## MnZr7(P2O7)8 (space group P-1, No. 2)
PBE0 results
heat of formation: -2.70 eV/atom

## SmP3O9 (samarium metaphosphate) (space group C2221, No. 20)
DFT-HSE06 results
remark: 4f levels left out
computed band gap Eg: 7.53 eV

## LiIn2I3 (space group Pnma, No. 62)
DFT-r2SCAN results
bulk modulus B: 12 GPa

## Sr3CaSi2O8 (space group C2/c, No. 15), (11-2) face
DFT-r2SCAN results
specific surface energy: 1.14 J/m2

## Ge(SeO3)2 (space group P21/c, No. 14), (011) face
DFT-r2SCAN results
semilocal EA: 3.27 eV
IE (semilocal DFT): 7.96 eV

## Mg5Cd2In5 (space group C2/m, No. 12)
DFT-r2SCAN results
heat of formation: -0.08 eV/atom

## Ru4Al3B2 (space group P4/mmm, No. 123), (100) face
DFT-r2SCAN results
remark: on (100), O next to Al, H to Ru
r²SCAN barrier height ΔE‡ for dissociating adsorbed H2O: 0.83 eV
ΔE‡_diss from H2O(g) (r²SCAN): 0.07 eV
r2SCAN saddle-point energy for H2O dissociation: 0.068 eV

## K4HfTe4 (space group P42/nmc, No. 137)
r2SCAN+rVV10 results
magnetic moment: 0.00 Bohr magnetons per atom

## YNiGa (space group Pnma)
DFT-r2SCAN results
shear modulus μ: 31 GPa
Young's modulus of elasticity: 84 GPa

## CuGa3As2Te2 (space group P-4m2), interstitial Li
a hydrogen-like model (on r2SCAN+rVV10's band mass) results
remark: a hydrogen-like estimate
donor CTL below the CB minimum: 0.01 eV
deepest defect level measured from the nearest band edge: 0.01 eV

## Sr8InAl11O24Se2 (space group P-4, No. 81)
DFT-HSE06 results
magnetic moment: 0.00 Bohr magnetons per atom

## Cd3BeSe4 (space group P-43m, No. 215)
derived from HSE06, and from the study of doping limits (r2SCAN+rVV10, against HSE06's band edges) results
doping-limit window width: 2.56 eV

## MgHgSe2 (space group Pmn21)
DFT-HSE06 results
average volume per atom: 27.9 Å^3/atom

## ZrAl4C4 (space group P-3m1, No. 164), dilute limit of Cl doping
DFT-r2SCAN results
solution energy of Cl on the C site: -1.10 eV
solution energy of Cl on the C site at saturation: 1.15 eV
ΔV per Cl-for-C substitution: 10.7 Å^3

## Sr5Ag2O8 (space group I4/mmm, No. 139)
DFT-r2SCAN results
average volume per atom: 15.0 Å^3/atom

## SrRuO4 (space group I41/a, No. 88), neutral O vacancy (V(O))
DFT-r2SCAN results
vacancy-induced change in total magnetic moment: 0.00 μB

## Ta2NbTe6 (space group C2/m, No. 12)
r2SCAN+rVV10 results
heat of formation: -0.47 eV/atom

## LaO(O2) (space group Cmcm, No. 63)
r2SCAN+rVV10 results
magnetic moment: 0.00 Bohr magnetons per atom

## La10Bi8O27 (space group P1, No. 1), element: O
r2SCAN, initial state alone results
mean O 1s core-electron binding energy (CEBE) neglecting final-state effects: 527.27 eV
largest initial-state O 1s core-level shift between any two sites: 1.87 eV

## Zr2Ni2Ag (space group P4/mbm), (201) surface
DFT-r2SCAN results
r²SCAN ΔE_ads(F): -2.561 eV

## TiMn2 (space group P63/mmc, No. 194), (10-11) face
DFT-r2SCAN results
specific surface energy: 2.29 J/m2

## Cd2Sn2As3P (space group C2, No. 5), (001) face
r2SCAN+rVV10 results
specific surface energy: 0.72 J/m2

## La2Ni3Zn (space group Fmmm, No. 69)
revTPSS results
magnetic moment: 0.00 Bohr magnetons per atom

## TlSc4Se3 (space group Cmmm)
DFT-r2SCAN results
computed band gap Eg: 0.00 eV